Simulation summary

r2SCAN gives germanium carbide (P3m1) a lowest zone-centre optic mode frequency (negative when imaginary) of 104.8 cm⁻¹.
PBEsol gives magnesium aluminate (R3m) (uniaxial strain ∥ [11-20]: -2.4%) a CBM effective mass of 0.41 m₀.
B3LYP gives C4H16Cl6N2Pt (Immm) (-2.4% uniaxial strain along [100]) a computed minimum direct band gap of 3.881 eV.
OFR2 gives Pt2GeSn (Fdd2) a near-Fermi-level density of states (DOS, window half-width ≈ 0.4 eV) of 0.409 states/eV per atom.
optB88-vdW predicts that the Ti-Cu-Ru compound Ti2Cu3Ru (Cmmm) has a near-Fermi-level density of states (DOS, window half-width ≈ 0.2 eV) of 0.918 states/eV per atom.
HSE06 gives TaNb (Pmm2) an E_f of 0.00 eV/atom.
PBEsol gives InAsS3Se (P1) (on the lattice of InPS3Se) a CBM effective mass of 0.67 m₀.
TM gives the Cd-Pd-Zn compound CdPd5Zn2 (I4/mmm) a computed Eg of 0.00 eV.
r2SCAN predicts that the V-Pd-Au compound VPd4Au3 (Fmmm) (-3% isotropic strain within the (001) plane) has a distance from V to its farthest first-shell neighbor of 2.761 Å.
rVV10 predicts that C10H6N4O4 (Fmmm) (remark: doubtful) has a directional harmonic mean hole mass ⟨1/mh*⟩⁻¹ of 1.762 m₀.
LDA gives AuInSSe (P4mm) (remark: doubtful: it includes the strain energy of another functional's geometry) an E_f of -0.25 eV/atom.
r2SCAN predicts that LiSnNO (Pmmn) has an E_f of -1.11 eV/atom.